a free-standing (100)-cut membrane of rutile-structured TiO2 (P42/mnm) comprising 6 cationic layers (1 O per face swapped for 2 Cl each, both faces, 2×2 cell of area 54 Å²) was studied in r²SCAN+rVV10 (remark: the same calculation in HSE06 missed its lab check; the k-mesh can miss a band edge), where its E_vac − E_VBM(bulk) averaged over both surfaces equals 8.05 eV.

an unsupported (001) nanosheet comprising 6 cationic layers of m-ZrO2 (P21/c) (2×1, bare, 1 Hf for Zr per cell (54 Å²), dopants in the cation layer just beneath the outermost one) was studied in one-shot HSE06 on r²SCAN+rVV10 orbitals and geometries (remark: not checked against measurements; the k-mesh can miss a band edge), where its ionisation potential of the dopant-side surface equals 8.87 eV, its IP (far surface) equals 8.85 eV, its electron affinity of the surface near the dopants equals 3.38 eV, its electron affinity of the far surface equals 3.36 eV and its computed E_gap (counting any surface states) equals 5.5 eV.